Calculated properties

Within r2SCAN-D4/SMD//B3LYP-D4 with no outer waters, the aqueous equilibrium [WO3(C2H4NO2)(OH)]²⁻ + C2H5NO2 ⇌ [WO3(C2H4NO2)2]²⁻ + H2O (ligand, in any protonation state: glycinate) (remark: not checked against measurements, and ωB97M-V/SMD's mean absolute error on binding constants is 9.3 log units) is found to have a log K at 25 °C of 2.3. the aqueous complexation reaction [Zr(OH)2(H2O)6]2+ + C6H6O = [Zr(C6H5O)(OH)(H2O)6]2+ + H2O (ligand, in any protonation state: phenolate) was studied in LC-ωPBE-D3(BJ)/SMD//B3LYP-D4 with no outer waters (remark: not checked against measurements, and ωB97M-V/SMD's mean absolute error on binding constants is 9.3 log units), where its log K at 25 °C equals 1.6. the binding of C2H4O2 to [B(C2H3O2)(OH)2] in water to give [B(C2H3O2)2(OH)(H2O)] (ligand, in any protonation state: acetate) was studied in ωB97M-V/SMD//B3LYP-D4 with 12 explicit outer waters plus a DLPNO-CCSD(T) correction found without them (remark: not checked against measurements, and ωB97M-V/SMD's mean absolute error on binding constants is 2.5 log units), where its log K at 25 °C equals 0.0. the reaction [Te(HPO4)(OH)5]⁻ + H3PO4 ⇌ [TeO(H2PO4)2(OH)3]⁻ + H2O in aqueous solution (ligand, in any protonation state: phosphate) was studied in ωB97M-V/SMD//B3LYP-D4 with 12 explicit outer waters (remark: not checked against measurements, and ωB97M-V/SMD's mean absolute error on binding constants is 2.5 log units; a species may have a lower form), where its log K at 25 °C equals -0.8 and its ΔG° of reaction at 25 °C equals 4.7 kJ/mol. Within r2SCAN-D4/SMD//B3LYP-D4 with 12 explicit outer waters, the reaction of [Zr(OH)4(H2O)2] with C6H13NO4 in water to give [Zr(C6H10NO4)(OH)(H2O)2] and 3 H2O (ligand, in any protonation state: bicinate) (remark: not checked against measurements, and ωB97M-V/SMD's mean absolute error on binding constants is 2.5 log units) is found to have a log K at 25 °C of 7.8. Within ωB97M-V/C-PCM//B3LYP-D4 with no outer waters, the reaction [TaO(OH)4(H2O)]⁻(aq) + C3H6O3(aq) ⇌ [Ta(C3H4O3)(OH)4]⁻(aq) + 2 H2O (ligand, in any protonation state: L-lactate) (remark: not checked against measurements, and ωB97M-V/SMD's mean absolute error on binding constants is 9.3 log units) is found to have a log K at 25 °C of 13.9. the reaction [TiO(OH)4]²⁻ + C4H6O5 ⇌ [Ti(C4H3O5)(OH)3]²⁻ + 2 H2O in aqueous solution (ligand, in any protonation state: L-malate) was studied in PBE0-D3(BJ)/SMD//B3LYP-D4 with no outer waters (remark: not checked against measurements, and ωB97M-V/SMD's mean absolute error on binding constants is 9.3 log units), where its log K at 25 °C equals 25.9. Within r2SCAN-D4/SMD//B3LYP-D4 with no outer waters, the aqueous equilibrium [VO(C2HO4)(OH)(H2O)2]⁺ + C2H2O4 ⇌ [VO(C2HO4)(C2H2O4)(OH)(H2O)2]⁺ (ligand, in any protonation state: oxalate) (remark: not checked against measurements, and ωB97M-V/SMD's mean absolute error on binding constants is 9.3 log units) is found to have a log K at 25 °C of -4.2. the conversion of [ReO3(OH)(H2O)] to [ReO3(C2H4O2)(OH)] in water with uptake of C2H4O2 and release of H2O (ligand, in any protonation state: acetate) was studied in DLPNO-CCSD(T)/CBS//B3LYP-D4 plus ωB97M-V/SMD solvation with no outer waters (remark: not checked against measurements, and ωB97M-V/SMD's mean absolute error on binding constants is 9.3 log units), where its log K at 25 °C equals -2.4. Within ωB97M-V/SMD//B3LYP-D4 with no outer waters, the aqueous equilibrium [Hf(OH)4(H2O)2] + C4H4O4 + H2O ⇌ [Hf(C4H2O4)(OH)2(H2O)5] (ligand, in any protonation state: maleate) (remark: not checked against measurements, and ωB97M-V/SMD's mean absolute error on binding constants is 9.3 log units) is found to have a log K at 25 °C of 3.9 and a ΔG° of reaction at 25 °C of -22.3 kJ/mol. the aqueous complexation reaction [TiO(H2O)5]2+ + C2H4O3 = [Ti(C2H3O3)(OH)(H2O)4]2+ + H2O (ligand, in any protonation state: glycolate) was studied in ωB97M-V/C-PCM//B3LYP-D4 with no outer waters (remark: not checked against measurements, and ωB97M-V/SMD's mean absolute error on binding constants is 9.3 log units), where its log K at 25 °C equals -0.7. Within LC-ωPBE-D3(BJ)/SMD//B3LYP-D4 with no outer waters, the reaction of [WO(OH)3(H2O)2] with C2H2O4 in water to give [WO(C2O4)(OH)(H2O)2] and 2 H2O (ligand, in any protonation state: oxalate) (remark: not checked against measurements, and ωB97M-V/SMD's mean absolute error on binding constants is 9.3 log units) is found to have a log K at 25 °C of 10.7. Within LC-ωPBE-D3(BJ)/SMD//B3LYP-D4 with no outer waters, the aqueous equilibrium [NbO(C6H5O2)(OH)2(H2O)] + C6H6O2 ⇌ [Nb(C6H4O2)(C6H5O2)(OH)2(H2O)] + H2O (ligand, in any protonation state: catecholate) (remark: not checked against measurements, and ωB97M-V/SMD's mean absolute error on binding constants is 9.3 log units) is found to have a log K at 25 °C of 0.8. Within PBE0-D3(BJ)/SMD//B3LYP-D4 with no outer waters, the reaction [Ge(OH)5]⁻(aq) + C2H4O3(aq) ⇌ [Ge(C2H2O3)(OH)3]⁻(aq) + 2 H2O (ligand, in any protonation state: glycolate) (remark: not checked against measurements, and ωB97M-V/SMD's mean absolute error on binding constants is 9.3 log units) is found to have a log K at 25 °C of 11.8. Within DLPNO-CCSD(T)/CBS//B3LYP-D4 plus ωB97M-V/SMD solvation with no outer waters, the reaction [TaO(C2H4NO2)(OH)3]⁻ + C2H5NO2 ⇌ [TaO(C2H4NO2)2(OH)2]⁻ + H2O in aqueous solution (ligand, in any protonation state: glycinate) (remark: not checked against measurements, and ωB97M-V/SMD's mean absolute error on binding constants is 9.3 log units) is found to have a log K at 25 °C of -0.2. Within r2SCAN-D4/SMD//B3LYP-D4 with no outer waters, the conversion of [As(H3SiO4)(OH)2] to [As(H3SiO4)2(OH)] in water with uptake of H4SiO4 and release of H2O (ligand, in any protonation state: silicate) (remark: not checked against measurements, and ωB97M-V/SMD's mean absolute error on binding constants is 9.3 log units) is found to have a log K at 25 °C of -1.1.